DFT results

At the DFT-r2SCAN level, Ga on the Sn site (GaSn) in AgSn2 (I4/mmm) (1 in 18) shows a substitution energy of 0.1 eV.
At the DFT-PBEsol level, Ta substituting for Mo in SnMoO4 (I41md) (1 in 4) (remark: not the ground state) shows a substitution energy of -2.8 eV.
According to DFT-PBEsol, Si on the Ga site (SiGa) in WNi6Ga (P4/mmm) (1 in 4) has a substitution energy of -0.3 eV.
At the PBEsol+D3(BJ) level, Te substituting for Al in chalcopyrite CuAlS2 (I-42d) (1 in 8) (remark: doubtful: it includes the strain energy of another functional's geometry) shows a substitution energy of 4.4 eV.
At the r2SCAN+SOC level, Nb on the Hf site (NbHf) in HfZr2MoN4 (P3m1) (1 in 4) (remark: doubtful: it includes the strain energy of another functional's geometry) shows a substitution energy of 0.8 eV.
At the r2SCAN+D3(BJ)-ATM level, Cu on the Zn site (CuZn) in spinel Sc2ZnO4 (1 in 4) shows a substitution energy of 2.8 eV.
According to r2SCAN+D3(BJ)-ATM, Au on the Pd site (AuPd) (6-fold site) in MgPd3O6 (Cmmm) (1 in 12) (remark: doubtful: it includes the strain energy of another functional's geometry) has a substitution energy of 2.1 eV.
According to rev-vdW-DF2, Bi on the Sn site (BiSn) in hexagonal Ti3Sn (1 in 6) (remark: doubtful: it includes the strain energy of another functional's geometry) has a substitution energy of 0.8 eV.
At the DFT-PBEsol level, W on the In site (WIn) in NaCl-type InP (1 in 16) shows a substitution energy of 0.3 eV.
At the WC level, Cd on the In site (CdIn) (site 2 of 2) in In2Ga5P7 (Cm) (1 in 4) (remark: doubtful: it includes the strain energy of another functional's geometry) shows a substitution energy of 0.8 eV.
According to DFT-HSE06, Pd on the Cu site (PdCu) (site 2 of 5) in Ag4Cu5 (Cm) (1 in 20) has a substitution energy of -0.7 eV.
According to DFT-PBEsol, Al on the Ga site (AlGa) in La5Ru3Ga2 (I2_13) (1 in 8) has a substitution energy of 0.2 eV.
According to DFT-r2SCAN, Sn on the Ni site (SnNi) in Ti3NiS6 (P-31c) (1 in 4) has a substitution energy of 0.3 eV.
At the DFT-r2SCAN level, B on the C site (BC) in MgHf2C (R-3m) (1 in 13) (remark: doubtful) shows a substitution energy of 1.0 eV.
At the PET-OMat-S (machine-learned potential) level, Si on the Ga site (SiGa) in AuGa2Se4 (P-42m) (1 in 8) shows a substitution energy of 0.2 eV.
At the DFT-PBEsol level, La on the Th site (LaTh) in Th2Al2C3 (Pnnm) (1 in 8) shows a substitution energy of 0.9 eV.
According to mBEEF, Cl on the Br site (ClBr) (2-fold site) in Ag2PbBr4 (C2/m) (1 in 16) (remark: doubtful: it includes the strain energy of another functional's geometry) has a substitution energy of -0.2 eV.
At the WC level, Cl on the N site (ClN) in cubic GaN (1 in 16) (remark: doubtful: it includes the strain energy of another functional's geometry) shows a substitution energy of 3.7 eV.
At the PET-OMat-S (machine-learned potential) level, Zn substituting for Pt in Pt4Ag5 (I4/mmm) (1 in 12) shows a substitution energy of -1.0 eV.
According to DFT-PBEsol, Pt on the Si site (PtSi) (site 1 of 2) in SiO2 (P-1) (1 in 12) has a substitution energy of 10.3 eV.
According to r2SCAN+SOC, Hf on the Nb site (HfNb) in Nb2Mo2C3 (C2/m) (1 in 8) (remark: doubtful: it includes the strain energy of another functional's geometry) has a substitution energy of -0.9 eV.
At the DFT-r2SCAN level, S on the As site (SAs) in BaMgAsH (P3m1) (1 in 9) shows a substitution energy of 0.0 eV.
At the DFT-HSE06 level, Al on the Si site (AlSi) in Sc7Si2Te2 (Imm2) (1 in 6) shows a substitution energy of 1.1 eV.
At the DFT-r2SCAN level, P on the Se site (PSe) in Pd3Tl2Se2 (R-3m) (1 in 8) shows a substitution energy of 0.5 eV.